Calculated properties

1. the reaction AlCpI* → Al(Cp)* + I* on Al/Cu-terminated η2-CuAl(001) (axes b < c < a): harmonic transition-state theory on r²SCAN+rVV10//rev-vdW-DF2 (remark: the same calculation in rev-vdW-DF2 missed its lab check on barriers) log10 of the backward rate constant in s⁻¹ (300 °C, per site at unit coverages) 8.8
2. WO2* → WO* + O* on Si-terminated tetragonal WSi2(112) with 12.1 O/nm² preadsorbed, 1.24 nm² cell: harmonic transition-state theory on r²SCAN+rVV10//rev-vdW-DF2 (remark: the same calculation in rev-vdW-DF2 missed its lab check on clean surfaces' barriers; the surface itself rearranges; the layer rearranges into a higher form than its reference, and a lower one may exist; may include a further rebuilding of the surface; no saddle, and the path may rise further) log10 of the backward rate constant in s⁻¹ (300 °C, per site at unit coverages) 7.6